{"compound": "β-Si3N4(0001) slab capped with 6.0 NH2/nm² and 6.0 NH/nm²", "system": "etch step (*N)2(*NH)SiF + NH3(g) → (*N)2SiF(NH2)···*NH2 (NH3 adding across the Si-N back bond (to *NH)), in-plane cell area of 1.50 nm²", "method": "r²SCAN+rVV10", "final-state length of the newly formed Si–N bond [angstrom]": 1.79, "final-state length of the newly formed N–H bond [angstrom]": 1.03}